Computed values

Formula & Space group & Case & Functional & Magnetic-ion PDOS normalized to the total DOS at the poorer DMFT gap edge (0 when the gap is absent or determined by a wide band) [%] \\
\hline
monoclinic Li2Mg4NiMnO8 & C2/m & double counting: following, kelvin: 600 & PBEsol+DMFT at 600 K & 23 \\